{"formula": "Cu2CdSnTeSe3", "sg": "Cm", "xc": "r2SCAN+rVV10", "phonon mean free path at 50% cumulative lattice thermal conductivity at 300 K (BTE, r2SCAN) [nm]": 125.6, "r2SCAN+rVV10 four-phonon scattering fraction for heat-carrying modes at 300 K [%]": 17.7}
{"formula": "Y3GaS2", "sg": "Immm", "xc": "DFT (r2SCAN)", "phonon mean free path at 50% cumulative lattice thermal conductivity at 300 K (BTE, r2SCAN) [nm]": 60.6, "fractional four-phonon contribution to the inverse lifetime of heat-carrying phonons at 300 K from Boltzmann transport theory at the r2SCAN level [%]": 6.4, "r2SCAN isotope effect P = (κ_pure − κ_nat)/κ_nat on the lattice thermal conductivity at 300 K [%]": 1.3}
{"formula": "AgIn3Sb2Te2", "sg": "P-4m2", "xc": "r2SCAN+rVV10", "phonon mean free path at 50% cumulative lattice thermal conductivity at 300 K (BTE, r2SCAN) [nm]": 42.6, "fractional four-phonon contribution to the inverse lifetime of heat-carrying phonons at 300 K from Boltzmann transport theory at the r2SCAN level [%]": 29.0}
{"formula": "kesterite CZTSe", "xc": "DFT (r2SCAN)", "phonon mean free path at 50% cumulative lattice thermal conductivity at 300 K (BTE, r2SCAN) [nm]": 225.7, "fractional four-phonon contribution to the inverse lifetime of heat-carrying phonons at 300 K from Boltzmann transport theory at the r2SCAN level [%]": 16.4}
{"formula": "CuPS", "sg": "Pnma", "xc": "DFT (r2SCAN)", "phonon mean free path at 50% cumulative lattice thermal conductivity at 300 K (BTE, r2SCAN) [nm]": 155.0, "fractional four-phonon contribution to the inverse lifetime of heat-carrying phonons at 300 K from Boltzmann transport theory at the r2SCAN level [%]": 8.7}
{"formula": "Ba2GeSe", "sg": "Cmcm", "xc": "DFT (r2SCAN)", "phonon mean free path at 50% cumulative lattice thermal conductivity at 300 K (BTE, r2SCAN) [nm]": 25.6, "fractional four-phonon contribution to the inverse lifetime of heat-carrying phonons at 300 K from Boltzmann transport theory at the r2SCAN level [%]": 9.7}
{"formula": "Na3YSi6O15", "sg": "C2/m", "xc": "DFT (r2SCAN)", "phonon mean free path at 50% cumulative lattice thermal conductivity at 300 K (BTE, r2SCAN) [nm]": 21.9, "fractional four-phonon contribution to the inverse lifetime of heat-carrying phonons at 300 K from Boltzmann transport theory at the r2SCAN level [%]": 15.8}
{"formula": "MgMnTe2", "sg": "P-4m2", "xc": "DFT (r2SCAN)", "phonon mean free path at 50% cumulative lattice thermal conductivity at 300 K (BTE, r2SCAN) [nm]": 274.9, "fractional four-phonon contribution to the inverse lifetime of heat-carrying phonons at 300 K from Boltzmann transport theory at the r2SCAN level [%]": 27.7, "r2SCAN isotope effect P = (κ_pure − κ_nat)/κ_nat on the lattice thermal conductivity at 300 K [%]": 3.2}
{"formula": "rock-salt MnO", "sg": "Fm-3m", "xc": "r2SCAN+rVV10", "phonon mean free path at 50% cumulative lattice thermal conductivity at 300 K (BTE, r2SCAN) [nm]": 44.0, "fractional four-phonon contribution to the inverse lifetime of heat-carrying phonons at 300 K from Boltzmann transport theory at the r2SCAN level [%]": 23.7}
{"formula": "Ag2FeSnTe4", "sg": "I-42m", "xc": "DFT (r2SCAN)", "phonon mean free path at 50% cumulative lattice thermal conductivity at 300 K (BTE, r2SCAN) [nm]": 91.9, "fractional four-phonon contribution to the inverse lifetime of heat-carrying phonons at 300 K from Boltzmann transport theory at the r2SCAN level [%]": 24.4}
{"formula": "Sr2Al2O5", "sg": "Pbca", "xc": "DFT (r2SCAN)", "phonon mean free path at 50% cumulative lattice thermal conductivity at 300 K (BTE, r2SCAN) [nm]": 52.1, "fractional four-phonon contribution to the inverse lifetime of heat-carrying phonons at 300 K from Boltzmann transport theory at the r2SCAN level [%]": 7.0}
{"formula": "ikunolite (Bi4S3)", "sg": "R-3m", "xc": "r2SCAN+rVV10", "phonon mean free path at 50% cumulative lattice thermal conductivity at 300 K (BTE, r2SCAN) [nm]": 13.8, "fractional four-phonon contribution to the inverse lifetime of heat-carrying phonons at 300 K from Boltzmann transport theory at the r2SCAN level [%]": 14.0}
{"formula": "MgVO3", "sg": "Cmcm", "xc": "DFT (r2SCAN)", "phonon mean free path at 50% cumulative lattice thermal conductivity at 300 K (BTE, r2SCAN) [nm]": 61.9, "fractional four-phonon contribution to the inverse lifetime of heat-carrying phonons at 300 K from Boltzmann transport theory at the r2SCAN level [%]": 22.0}
{"formula": "Bi2MnScO6", "sg": "C2/c", "xc": "DFT (r2SCAN)", "phonon mean free path at 50% cumulative lattice thermal conductivity at 300 K (BTE, r2SCAN) [nm]": 14.3, "fractional four-phonon contribution to the inverse lifetime of heat-carrying phonons at 300 K from Boltzmann transport theory at the r2SCAN level [%]": 14.0}
{"formula": "MgSn2O3", "sg": "Cmcm", "xc": "r2SCAN+rVV10", "phonon mean free path at 50% cumulative lattice thermal conductivity at 300 K (BTE, r2SCAN) [nm]": 34.5, "fractional four-phonon contribution to the inverse lifetime of heat-carrying phonons at 300 K from Boltzmann transport theory at the r2SCAN level [%]": 6.4}
{"formula": "AgIn3As2Te2", "sg": "P-4m2", "xc": "DFT (r2SCAN)", "phonon mean free path at 50% cumulative lattice thermal conductivity at 300 K (BTE, r2SCAN) [nm]": 35.0, "fractional four-phonon contribution to the inverse lifetime of heat-carrying phonons at 300 K from Boltzmann transport theory at the r2SCAN level [%]": 26.1}
{"formula": "GdI2Br", "sg": "C2/m", "xc": "r2SCAN+rVV10", "phonon mean free path at 50% cumulative lattice thermal conductivity at 300 K (BTE, r2SCAN) [nm]": 10.2, "fractional four-phonon contribution to the inverse lifetime of heat-carrying phonons at 300 K from Boltzmann transport theory at the r2SCAN level [%]": 18.9}
{"formula": "Sc2PbS", "sg": "R3m", "xc": "DFT (r2SCAN)", "phonon mean free path at 50% cumulative lattice thermal conductivity at 300 K (BTE, r2SCAN) [nm]": 20.5, "fractional four-phonon contribution to the inverse lifetime of heat-carrying phonons at 300 K from Boltzmann transport theory at the r2SCAN level [%]": 13.6}
{"formula": "TlPr3O6", "sg": "Cmc2_1", "xc": "DFT (r2SCAN)", "phonon mean free path at 50% cumulative lattice thermal conductivity at 300 K (BTE, r2SCAN) [nm]": 56.2, "isotopically pure average lattice thermal conductivity at 300 K (r2SCAN, BTE) [W m-1 K-1]": 3.48, "fractional four-phonon contribution to the inverse lifetime of heat-carrying phonons at 300 K from Boltzmann transport theory at the r2SCAN level [%]": 8.8}
{"formula": "LiNb2O5", "sg": "Cmcm", "xc": "DFT (r2SCAN)", "phonon mean free path at 50% cumulative lattice thermal conductivity at 300 K (BTE, r2SCAN) [nm]": 41.6, "fractional four-phonon contribution to the inverse lifetime of heat-carrying phonons at 300 K from Boltzmann transport theory at the r2SCAN level [%]": 8.6}
{"formula": "aluminum arsenite", "sg": "R-3", "xc": "r2SCAN+rVV10", "phonon mean free path at 50% cumulative lattice thermal conductivity at 300 K (BTE, r2SCAN) [nm]": 164.5, "isotopically pure average lattice thermal conductivity at 300 K (r2SCAN, BTE) [W m-1 K-1]": 37.90, "fractional four-phonon contribution to the inverse lifetime of heat-carrying phonons at 300 K from Boltzmann transport theory at the r2SCAN level [%]": 1.9}
{"formula": "Rb2InGe4As7", "sg": "Cm", "xc": "DFT (r2SCAN)", "phonon mean free path at 50% cumulative lattice thermal conductivity at 300 K (BTE, r2SCAN) [nm]": 12.4, "fractional four-phonon contribution to the inverse lifetime of heat-carrying phonons at 300 K from Boltzmann transport theory at the r2SCAN level [%]": 14.9}
{"formula": "SrTa2O6", "sg": "Pnma", "xc": "DFT (r2SCAN)", "phonon mean free path at 50% cumulative lattice thermal conductivity at 300 K (BTE, r2SCAN) [nm]": 18.5, "isotopically pure average lattice thermal conductivity at 300 K (r2SCAN, BTE) [W m-1 K-1]": 5.16, "fractional four-phonon contribution to the inverse lifetime of heat-carrying phonons at 300 K from Boltzmann transport theory at the r2SCAN level [%]": 5.4}
{"formula": "Ba4TiSn3Si12O36", "sg": "P312", "xc": "DFT (r2SCAN)", "phonon mean free path at 50% cumulative lattice thermal conductivity at 300 K (BTE, r2SCAN) [nm]": 20.3, "fractional four-phonon contribution to the inverse lifetime of heat-carrying phonons at 300 K from Boltzmann transport theory at the r2SCAN level [%]": 9.0}
{"formula": "Hg2Ge2AsP3", "sg": "C2", "xc": "DFT (r2SCAN)", "phonon mean free path at 50% cumulative lattice thermal conductivity at 300 K (BTE, r2SCAN) [nm]": 59.7, "fractional four-phonon contribution to the inverse lifetime of heat-carrying phonons at 300 K from Boltzmann transport theory at the r2SCAN level [%]": 19.6}
{"formula": "Sm2AlS", "sg": "Cmcm", "xc": "DFT (r2SCAN)", "phonon mean free path at 50% cumulative lattice thermal conductivity at 300 K (BTE, r2SCAN) [nm]": 78.8, "fractional four-phonon contribution to the inverse lifetime of heat-carrying phonons at 300 K from Boltzmann transport theory at the r2SCAN level [%]": 10.2, "r2SCAN isotope effect P = (κ_pure − κ_nat)/κ_nat on the lattice thermal conductivity at 300 K [%]": 6.21}
{"formula": "Sc2SiS", "sg": "Cmcm", "xc": "DFT (r2SCAN)", "phonon mean free path at 50% cumulative lattice thermal conductivity at 300 K (BTE, r2SCAN) [nm]": 32.5, "fractional four-phonon contribution to the inverse lifetime of heat-carrying phonons at 300 K from Boltzmann transport theory at the r2SCAN level [%]": 10.7}
{"formula": "gadolinium disulfide", "sg": "P2_1/c", "xc": "DFT (r2SCAN)", "phonon mean free path at 50% cumulative lattice thermal conductivity at 300 K (BTE, r2SCAN) [nm]": 20.5, "fractional four-phonon contribution to the inverse lifetime of heat-carrying phonons at 300 K from Boltzmann transport theory at the r2SCAN level [%]": 5.0}
{"formula": "KMn4Se8", "sg": "R-3m", "xc": "DFT (r2SCAN)", "phonon mean free path at 50% cumulative lattice thermal conductivity at 300 K (BTE, r2SCAN) [nm]": 17.0, "fractional four-phonon contribution to the inverse lifetime of heat-carrying phonons at 300 K from Boltzmann transport theory at the r2SCAN level [%]": 13.6}
{"formula": "YAs5O14", "sg": "Pnma", "xc": "DFT (r2SCAN)", "phonon mean free path at 50% cumulative lattice thermal conductivity at 300 K (BTE, r2SCAN) [nm]": 8.0, "isotopically pure average lattice thermal conductivity at 300 K (r2SCAN, BTE) [W m-1 K-1]": 1.27, "fractional four-phonon contribution to the inverse lifetime of heat-carrying phonons at 300 K from Boltzmann transport theory at the r2SCAN level [%]": 24.5}
{"formula": "GdV2O4", "sg": "I4_1/amd", "xc": "DFT (r2SCAN)", "phonon mean free path at 50% cumulative lattice thermal conductivity at 300 K (BTE, r2SCAN) [nm]": 31.6, "fractional four-phonon contribution to the inverse lifetime of heat-carrying phonons at 300 K from Boltzmann transport theory at the r2SCAN level [%]": 8.2}
{"formula": "SrV2O5", "sg": "Pmmn", "xc": "DFT (r2SCAN)", "phonon mean free path at 50% cumulative lattice thermal conductivity at 300 K (BTE, r2SCAN) [nm]": 27.4, "fractional four-phonon contribution to the inverse lifetime of heat-carrying phonons at 300 K from Boltzmann transport theory at the r2SCAN level [%]": 5.4}